Simulation summary

With HSE06 ΔSCF, we obtain for a Ga atom (bonded to 1 H at 1.77 Å, 3 N at 1.98 to 2.09 Å and 1 O at 2.04 Å; bonded to the added H; 0.7 Å into the GaN from the interface at the Ga face (0001) of GaN) at interstitial H (charge -1; 0.1 Å into the amorphous Al2O3 from the interface at the Ga face (0001) of GaN) in a stack of Al<sub>2</sub>O<sub>3</sub> film on the GaN(0001) substrate (remark: atoms' shifts narrowly missed their lab check; one small model of the interface; the glass has partly ordered) a Ga 2p core-level shift (CLS) from the mean binding energy inside the GaN in the absence of the defect of -0.37 eV.

Calculations on an Ir atom occupying a Zr lattice site in monoclinic ZrO<sub>2</sub> (net spin 3 μB at charge +2 and 2 μB at charge +1) with HISS + one-dimensional multiphonon theory with HSE06 coupling (remark: the spin is unsure; the host also self-traps holes; such values missed their lab check badly, and real capture can be far faster) yield a hole-capture cross section of the +1 charge state at room temperature, direct multiphonon process of 1e-19 cm².

Calculations on the reaction Ru(EtCp)(dmpd)* → Ru(cyclo[C(CH2CH3)CCHCHCH])(dmpd)* + H* on Ru(10-15) (dmpd: 2,4-dimethylpentadienyl) with RPBE//rev-vdW-DF2 (remark: the barrier may be far too high, as the path may not begin at the reactant's lowest pose; no saddle, as the path falls straight to the products) yield a barrier along the proposed path, relative to the adsorbed reactant of 0.70 eV and a maximum energy along the proposed reaction path, relative to the gas-phase reactant of -0.84 eV.

With DD-PBE0 on HSE06 geometries, we obtain for a vanadium atom occupying a Ga lattice site in zincblende GaAs (charge -1, spin 3/2, about C3v symmetry, nucleus: V with 4 As at 2.50 to 2.51 Å, part of the defect and with the most spin) a N↑ − N↓ in the atom's Voronoi cell of 2.658 electrons.

With HSE06 on r2SCAN geometries, we obtain for an O atom (bonded to 2 Ga and 1 Zn; 3.84 Å from the defect) at interstitial H (charge -1; as H on metal; nearest metals Zn at 1.6 Å, Zn at 2.0 Å, Zn at 2.4 Å, Ga at 2.5 Å and Ga at 2.9 Å) in amorphous Ga-Zn-O with Ga:Zn = 1:2 (remark: such values missed their lab check; a learned potential made the glass; usually not the lowest form at this charge; includes a lasting rearrangement of the glass) a ¹⁷O quadrupole coupling constant (C_Q) of 6.15 MHz.

Calculations on the exchange reaction BCl<sub>2</sub>CH<sub>3</sub>(g) + Al(CH<sub>3</sub>)<sub>3</sub>(g) → BCl(CH<sub>3</sub>)<sub>2</sub>(g) + Al(CH<sub>3</sub>)<sub>2</sub>Cl(g) with ωB97X-D3(BJ) yield a distance between the B and Cl atoms of the reacting bond in the first reactant of 1.75 Å, a Mayer bond order of the first reactant's reacting boron–chlorine bond of 1.30, a B partial charge in the first reactant (Hirshfeld scheme) of 0.18 e, a r(Al-C) for the reacting bond of reactant 2 of 1.96 Å, a MBO of the reacting Al–C bond in reactant 2 of 1.05 and a q(Al) (Hirshfeld, second reactant) of 0.59 e.

With r2SCAN, we obtain for an excess nitrogen atom in a-Ta<sub>50</sub>N<sub>32</sub>O<sub>18</sub> (in one cell, at the most stable site, with nearby atoms Ta 1.98, Ta 2.01, Ta 2.10, Ta 2.16 Å away) (remark: a most stable site has a host atom moved to another place, and a lower one may have been missed; a learned potential made the glass) a Bader charge on N of -1.63 e, an approximate partial molar volume of nitrogen (per atom) of 12.4 Å3 and a maximum host-atom displacement (N atom) of 2.75 Å.

With r2SCAN on r2SCAN+rVV10 geometries, we obtain for the reaction Si-H + HCl → Si-Cl + H2 of one molecule with one Si-H bond in hydrogenated a-Si containing 10 atomic percent hydrogen (represented by H<sub>12</sub>Si<sub>108</sub>) (at one 1.5 Å bond picked as typical, with the attacked Si bonded to H at 1.50, Si at 2.38, Si at 2.39 and Si at 2.41 Å, and the leaving H to 1 Si) (remark: not checked against measurements; a learned potential made the glass; some cells of the glass have a lower form) a pre-reaction complex (PRC) formation energy from the free gas molecule and the empty glass host of 1.08 eV.

With HSE06 on r2SCAN geometries, we obtain for an O atom (bonded to 3 Ga; to 1 In and 3 Ga without the defect; 3.55 Å from the defect) at an O vacancy (charge +2; the missing O was bonded to 1 In and 2 Ga; nearest metals Ga at 2.1 Å, Ga at 2.2 Å, In at 2.9 Å, In at 3.3 Å and Ga at 3.4 Å) in amorphous In-Ga-O with In:Ga = 1:2 (remark: such values missed their lab check; a learned potential made the glass) a ¹⁷O quadrupole coupling constant (C_Q) of 5.91 MHz.

Calculations on interstitial N in rock-salt PbSe [Fm-3m] with DD-RSH-CAM + a hydrogenic model with r2SCAN's band mass (remark: a lower state may be missing; spin-orbit coupling matters here, and is left out; this method missed its lab check) yield a transition level ε(0/−) measured from the VBM of 0.00 eV and a transition level ε(0/−) measured down from the CBM of 0.54 eV.

With r2SCAN, we obtain for P trapped at a vacancy of Si in TiSi2 [Cmcm] (the lowest of the inequivalent Si sites, P next to 2 Si and 6 Ti) (remark: not checked against measurements; the lowest interstitial has a host atom off its site, which may take a high barrier to reach; in the undisturbed crystal it would dissolve less, bind to vacancies more strongly and perhaps move faster) a binding energy of interstitial phosphorus to the vacancy excluding ZPE (positive for attraction) of 5.22 eV and a ZPE-corrected binding energy of interstitial phosphorus to the vacancy (positive for attraction) of 5.21 eV.

With PBEsol on HSE06 geometries, we obtain for a Mn atom occupying a Si lattice site in 3C-SiC [F-43m, no. 216] (3C polytype, charge +1, spin 1, about Td symmetry, nucleus: Si with 4 C at 1.88 to 1.89 Å, 5.34 Å from the atom with the most spin, mean of 12 alike) (remark: may be spin-contaminated; the isotropic part lacks core polarization) a ²⁹Si Fermi contact term of -0.53 MHz and an anisotropic ²⁹Si hyperfine constant b (A∥ = a + 2b) of -0.10 MHz.

Calculations on an added Rh atom in a-MgAl<sub>2</sub>O<sub>4</sub> (charge +1, mean over cells) with DD-PBE0 on r2SCAN geometries (remark: not checked against measurements; a learned potential made the glass; a lower path may be missing) yield an E<sub>m</sub> for migration 10 Å away from the lowest-energy site of 2.16 eV.

With HSE06 on r2SCAN geometries, we obtain for an O atom (bonded to 2 In and 1 Ga; 2.74 Å from the defect) at interstitial H (charge +1; as a hydroxyl; nearest metals Ga at 2.4 Å, Ga at 2.4 Å, In at 2.8 Å, In at 2.9 Å and Ga at 3.0 Å) in amorphous In-Ga-O with In:Ga = 1:1 (remark: such values missed their lab check; a learned potential made the glass; includes a lasting rearrangement of the glass) a ¹⁷O quadrupole coupling constant (C_Q) of 6.61 MHz.

Calculations on the reaction 1/2 H2(g) → H(surface) on bare NbN(100) following hydrogen adsorption, 20.6 × 10¹⁴ cm⁻² H added (0.78 nm² cell) with RPBE//r2SCAN+rVV10 (remark: not checked against measurements; a rebuilt layer, which a real surface needn't reach) yield a mean ΔE<sub>rxn</sub> from zero up to this coverage of -0.04 eV and a mean reaction energy between 15.5 nm⁻² and this coverage of -0.12 eV.

Calculations on In on As's site in CuAu-I ordered InGaAs2 [P-4m2] (an ordered alloy, in its lowest form at each charge) with r2SCAN (remark: the spin is unsure; not checked against measurements) yield an Ω<sub>rel</sub> for q = +1 with E<sub>F</sub> at the valence-band maximum of 15.1 Å3, a charge-state +1 relaxation volume, Fermi level pinned to the conduction band edge of 30.5 Å3, a formation energy shift per percent of tensile biaxial (001) strain, q = +1, at E<sub>F</sub> = E<sub>V</sub> of -68 meV/%, a minimum strain derivative of the defect formation energy over orientations, uniaxial tension along [100] of the tetragonal cell, charge state +1, Fermi level at the VBM of -112 meV/% and a maximum strain derivative of the defect formation energy over orientations, uniaxial tension along [100] of the tetragonal cell, charge state +1, Fermi level at the VBM of 45 meV/%.